GaSb$_{0.8125}$As$_{0.1875}$/In$_{0.3125}$Al$_{0.25}$Ga$_{0.4375}$As$_{0.4375}$Sb$_{0.5625}$ heterojunction on InAs(001)
functional: HSE06 + spin-orbit coupling
electron barrier from the first layer into the second: 0.047 eV
hole barrier from the first layer into the second: 0.261 eV
calculated first layer's gap: 0.422 eV
calculated second layer's gap: 0.729 eV

amorphous La0.7Ca0.3O1.35 on 4H-SiC
functional: r2SCAN with hybrid band edges
remark: a learned potential made the glass
hole barrier: 1.976 eV

Ta(100) [Im$\bar{3}$m]/MgO(100) [Fm$\bar{3}$m]
functional: r2SCAN+rVV10
remark: this method failed a lab check: work of separation
work of separation: 0.91 J/m²

bilayer with MoS$_{2}$ on top of MgPSe$_{3}$
functional: HSE06 with r2SCAN's spin-orbit shift
calculated lower sheet's gap: 3.039 eV
calculated upper sheet's gap: 2.074 eV

TaO$_{2}$(100) [P4$_{2}$/mnm] contact on Se(10$\bar{1}$0) [P3$_{1}$21]
functional: r2SCAN+rVV10 with HSE06 band edges
remark: this method failed a lab check: a barrier's change between two metals on one substrate
electron barrier: 1.21 eV
hole barrier: 0.37 eV

BaF$_{2}$(110) [Fm$\bar{3}$m]/Cu$_{2}$ZnSiTe$_{4}$(110) [I$\bar{4}$2m]
functional: r2SCAN+rVV10 with HSE06 band edges
valence offset (film less substrate): -4.98 eV
conduction offset (film less substrate): 2.97 eV

Al$_{2}$O$_{3}$ covered by largely disordered Cr$_{3}$Sr, with 2 interfacial O atoms per nm²
functional: r2SCAN meta-GGA
remark: a learned potential made the glass; this method failed its lab check
effective work function: 3.328 eV

bilayer with WSe$_{2}$ on top of WSi$_{2}$N$_{4}$
functional: r2SCAN+rVV10 with HSE06 band edges
remark: this method failed a lab check: barrier for holes
hole barrier from the lower sheet into the upper: -0.482 eV